Calculated properties

CoSi [C2/m] was studied in r²SCAN, where its computed band-gap energy equals 0.00 eV.

Within r²SCAN, SnCu3 [P6_3/mmc] (remark: doubtful) is found to have an electronic density of states near the Fermi level (within about 0.2 eV) of 0.280 states/eV per atom.

PdTa3 [Cmmm] (at 8 GPa) was studied in rev-vdW-DF2, where its computed band-gap energy equals 0.00 eV.

TiCo5Al4 [P4/mmm] was studied in TM, where its net magnetization equals 0.10 μ_B/atom.

SnSiC3 [R3m] was studied in rMS-RPBEl (remark: doubtful: it includes the strain energy of another functional's geometry), where its E_f equals 0.93 eV per atom.

Within r²SCAN, chalcopyrite MgSiP2 (+1% uniaxial strain along [100]) is found to have an electron effective mass m* of 0.35 mₑ.

C9H11ClN2O [P-1] (at 1.5 GPa) was studied in r2SCAN+D4, where its computed lowest direct band-gap energy E_dir equals 2.936 eV.

ZrAu3NaTe4 [P-42m] (-3.6% biaxial strain in the (100) plane) was studied in PET-MAD-S 1.6 (machine-learned potential), where its E_strain equals 14.50 meV per atom and its average in-plane normal stress (+ tensile, − compressive) equals -2.137 GPa.

Within LDA, SnAgLiN2 [P-4m2] is found to have a bulk modulus of 106 GPa.

NiCrMo2N [P4/mmm] was studied in LDA, where its electronic density of states near the Fermi level (within about 0.2 eV) equals 1.054 states/eV per atom.

Within MACE-MPA-0 (machine-learned potential), Ga5MnFe4 [P4/mmm] is found to have a c11 of 99.48 GPa, a c12 of 112.0 GPa, a c13 of 106.6 GPa, a c33 of 157.3 GPa and a c44 of 83.38 GPa.

Hf2Ir2Co2InPb [P-4m2] was studied in OFR2 (remark: doubtful: it includes the strain energy of another functional's geometry), where its E_f equals -0.35 eV per atom.

Within GGA-PBEsol, CuAuS [Cmcm] is found to have a volume of 17.9 Å^3/atom.

Y2TeO6 [I-42m] was studied in GGA-PBEsol, where its E_f equals -2.33 eV per atom.

Within r²SCAN, WNi7 [P-6m2] (+3% uniaxial strain along [1-100]) is found to have a volume of 11.2 Å^3/atom.

InIr2Y [P6_3/mmc] was studied in GGA-PBEsol, where its volume equals 19.1 Å^3/atom.

SnSi3S8 [C2] was studied in r²SCAN, where its electron effective mass m* equals 0.60 mₑ.

Within PET-OMat-S (machine-learned potential), Ag3La3Si2Ge [P-62m] is found to have a bulk modulus of 66 GPa.

YSc3In2N6 [Amm2] (-2.4% biaxial strain in the (001) plane) was studied in HSE06, where its computed lowest direct band-gap energy E_dir equals 2.007 eV.

Cs4BeAs2 [R-3m] was studied in r²SCAN, where its computed band-gap energy equals 1.22 eV.

WTa3 [Immm] (+3.6% shear strain between [100] and [010]) was studied in r2SCAN+rVV10+SOC, where its electronic density of states near the Fermi level (within about 0.2 eV) equals 0.911 states/eV per atom and its mean carrier speed at the Fermi energy equals 4.815 10⁵ m/s.

Within rMS-RPBEl, MoHfCa2O6 [Fm-3m] is found to have a volume of 13.1 Å^3/atom.

Within GGA-PBEsol, Zn2Rh4HfMg [I4mm] is found to have an E_f of -0.66 eV per atom.

Sc6AsP2Sb3 [C2/m] (-0.5% biaxial strain in the (010) plane) was studied in r²SCAN, where its volume equals 22.1 Å^3/atom.

Within HSE06, AlCuBe2Te4 [I-42m] is found to have a computed band-gap energy of 2.37 eV.

Within HSE06, ZnCa2Sb2 [C2/m] is found to have a computed band-gap energy of 0.22 eV.

Within HSE06, Sn2Se [P6_3/mmc] (remark: doubtful) is found to have an electronic density of states near the Fermi level (within about 0.2 eV) of 0.413 states/eV per atom.

HgCd4Se2Te3 [R3m] (+3.6% uniaxial strain along [11-20], other dimensions held) was studied in HSE06, where its computed lowest direct band-gap energy E_dir equals 0.625 eV, its E_strain equals 8.066 meV per atom and its σ_uniaxial (tensile > 0) equals 2.321 GPa.

CH3Cl3Sn [Pnma] (+2.4% shear strain between [001] and [010]) was studied in rVV10, where its E_strain equals 0.174 meV per atom and its shearing stress (τ) equals 0.126 GPa.

L12 CuAu3 (-2% biaxial strain in the (110) plane) was studied in r²SCAN (remark: doubtful), where its electronic density of states near the Fermi level (within about 0.2 eV) equals 0.290 states/eV per atom and its mean carrier speed at the Fermi energy equals 9.091 10⁵ m/s.

Within DD-r2SCANH, LiGeN [Pnma] is found to have a computed lowest direct band-gap energy E_dir of 4.784 eV.

Within HSE06, Nb3VO10 [P1] (-0.8% biaxial strain in the (001) plane) is found to have a computed band-gap energy of 3.41 eV.